Simulation summary

Formula	Symmetry	Theory	Mean atomic volume [Å³/atom]
PbAl2SrO6	P4/mmm, #123	SevenNet-l3i5 (machine-learned potential)	11.2